Simulation summary

DFT (r2SCAN) run on ScAl [Pm-3m], Al vacancy (remark: this method missed its lab check on diffusion in compounds) finished: migration barrier = 2.03 eV, activation energy for diffusion (formation + migration), stoichiometric crystal at 300 °C = 2.97 eV
harmonic transition-state theory on RPBE//rev-vdW-DF2 run on elementary step Al(CH3)2* + * → Al(CH3)* + CH3* on Ni(111) finished: log10 kf(200 °C) in s⁻¹ = 11.9, log10 kf(300 °C) in s⁻¹ = 12.0, log10 kf(400 °C) in s⁻¹ = 12.1, log10 of the backward rate constant in site⁻¹ s⁻¹ at 300 °C and unit coverages = 9.1
ωB97M-V//ωB97X-D3(BJ) run on gaseous Ir(C5Me5)(C2H4)2, name: bis(ethylene)(pentamethylcyclopentadienyl)iridium finished: cation energy change on optimisation from the neutral molecule's geometry = -0.53 eV
DFT (r2SCAN) run on monoclinic HfO2 [P21/c], Si on Hf's site next to interstitial Cu, charge +3, C1 symmetry, atom: the defect's Si, with 5 O and 1 Cu as neighbours finished: single-atom spring constant k_max along the stiffest direction with all other atoms clamped = 35.2 eV/Å², middle eigenvalue of the on-site force-constant matrix with all other atoms held fixed = 31.4 eV/Å², self-force constant along the softest principal axis with the rest of the lattice frozen = 21.5 eV/Å²
transition-state theory on optB88-vdW//r2SCAN+rVV10 run on clean Pt(111) surface, reaction MoCp2H2 → C10H11Mo* + H* (by C-H scission; MoCp2H2 = bis(cyclopentadienyl)dihydridomolybdenum), 1.07 nm² cell, gas at 10 Pa (remark: r2SCAN+rVV10 missed its lab check on sticking probabilities; assumes that the H is carried off; its electronic state is in doubt; the adsorbed molecule has a nearly broken bond; with estimated vibrations) finished: log10 of the site-normalised net rate (s⁻¹) at 150 °C, parallel reactions not considered = 4.2, log10 of the site-normalised net rate (s⁻¹) at 250 °C, parallel reactions not considered = 4.2, log10 of the site-normalised net rate (s⁻¹) at 350 °C, parallel reactions not considered = 4.1, log10 of the site-normalised net rate (s⁻¹) at 450 °C, parallel reactions not considered = 4.1
HSE06 on r2SCAN geometries run on amorphous Ga2O3, Ga atom (bonded to 4 O; 2.33 Å from the defect) at an O vacancy (charge +2; the missing O was bonded to 3 Ga; nearest metals Ga at 1.9 Å, Ga at 2.1 Å, Ga at 2.3 Å, Ga at 3.0 Å and Ga at 3.1 Å) (remark: such values missed their lab check; a learned potential made the glass; includes a lasting rearrangement of the glass) finished: C_Q(⁷¹Ga) = 30.6 MHz
PBEsol ΔSCF on r2SCAN+rVV10 geometries run on amorphous SiO2 bearing 4.1 OH groups per square nanometer, Cl atom (in Cl2Si; bonded to Si; one of 2 alike) of reacted SiCl2 (inserted into a surface Si-O bond), coverage 0.69 per nm² (remark: its lab check passed, but had no case like this; one small patch, and a learned potential made the glass; the surface is metastable, as it has a lower form; other products may be lower) finished: EB(Cl 2p3/2) (adsorbate-free surface E_vac = 0, calibrated to one experimental line) = 205.47 eV
harmonic transition-state theory on RPBE//rev-vdW-DF2 run on reaction Cu(CH3N(CH3)CH2C(CH3)O)(dmap)* → Cu(dmap)* + CH3N(CH3)CH2C(CH3)O* on Al-terminated θ-CuAl2(001), dmap: 1-dimethylamino-2-propoxide (remark: a bond is so stretched that an adsorbate may be little more than its pieces; an earlier saddle may be higher) finished: log10 kf(200 °C) in s⁻¹ = 5.9, log10 kf(300 °C) in s⁻¹ = 7.1, log10 kf(400 °C) in s⁻¹ = 7.9
r2SCAN on HSE06 geometries run on wurtzite gallium mononitride, antisite Ga on the N sublattice, charge +3, spin 1/2, about Cs symmetry (remark: this charge is never the stable one) finished: N↑ − N↓ summed over all Ga atoms = 0.62 electrons, N↑ − N↓ summed over all N atoms = 0.37 electrons
r2SCAN+rVV10 on rescaled rev-vdW-DF2 geometries run on P-substituted RuAl(100) (Al-terminated, one Al → P, site depth 2.8 Å) (remark: the same calculation in rev-vdW-DF2 missed its lab check on pure metals) finished: substitutional incorporation energy (P source: gaseous PH3 minus 3/2 H2, Al sink: crystalline Al) = 0.12 eV, E_seg (vs. equivalent site 5.8 Å deep, negative when this site is preferred) = 0.41 eV
DFT (r2SCAN) run on C segregated at the Σ9 (114)[1-10] symmetric tilt grain boundary in fcc Ir, most stable site, one solute atom per 1.25 nm² finished: nearest Ir neighbor distance of the C solute = 1.96 Å, q_Bader of the C solute = -0.59 e, Voronoi atomic volume of segregated C = 10.5 Å³
detailed balance with unit sticking on optB88-vdW//rev-vdW-DF2 run on adsorbed SiH3CH2CHCH2 on Ni–Si-terminated NiSi(010) (lattice constants ordered b < a < c) (remark: the same calculation in rev-vdW-DF2 missed its lab check on binding energies) finished: log10 of the desorption rate constant in s⁻¹ at 200 °C = -6.5, log10 of the desorption rate constant in s⁻¹ at 300 °C = -1.9, log10 of the desorption rate constant in s⁻¹ at 400 °C = 1.3